Compound	Space group	Case	Functional	²⁷Al quadrupolar coupling constant [MHz]	N↑ − N↓ in the atom's Voronoi cell [electrons]
wurtzite AlN	P63mc	vacancy of N, charge -2, spin 1/2, about Cs symmetry, nucleus: Al with 4 N at 1.87 to 1.91 Å, 3.35 Å from the atom with the most spin, mean of 2 alike	DD-PBE0 on HSE06 geometries	-3.54	0.005
alpha-Al2O3	R-3c	Ge on Al's site next to a vacancy of O, charge 0, spin 1/2, about C1 symmetry, nucleus: Al with 5 O at 1.82 to 1.98 Å, 3.18 Å from the atom with the most spin	PBEsol on HSE06 geometries	3.71	0.103